Task: estimate the PET-OMat-S (machine-learned potential) result for MoIr2Co (space group Ama2).
Answer: formation energy -0.25 eV per atom

Q: What does optB88-vdW give for tetragonal Zr4CoIr (space group I422, tetragonal) (remark: doubtful: it includes the strain energy of another functional's geometry)?
A: The formation energy is -0.51 eV per atom.

Task: estimate the PBEsol result for cubic Pt2In3Ga (space group Pn-3m, cubic).
Answer: formation energy -0.47 eV per atom

Task: estimate the r2SCAN-L result for trigonal BaCaHg2Ge2 (space group P-3m1, trigonal) (1/1 SL) (remark: doubtful: it includes the strain energy of another functional's geometry).
Answer: formation energy -0.49 eV per atom

Q: What does WC give for orthorhombic HgCu2SbSe2S2 (space group Fmm2, orthorhombic) (1/1 SL)?
A: The formation energy is -0.16 eV per atom.

Task: estimate the LDA result for rhombohedral Nb2Cr3Co (space group R-3m, rhombohedral) (remark: doubtful: it includes the strain energy of another functional's geometry).
Answer: formation energy -0.07 eV per atom

Task: estimate the r2SCAN result for tetragonal Ni2Al (space group I4/mcm, tetragonal).
Answer: formation energy -0.18 eV per atom

Q: What does SOGGA give for Ti2ZnN MAX phase?
A: The formation energy is -1.15 eV per atom.